{"formula": "Ba3Ir4Ge4", "sg": "I-42m", "case": "Co_Ir, site fraction 1/12", "xc": "DFT (LDA)", "density of states within about 0.4 eV of the Fermi level [states/eV per atom]": 0.554}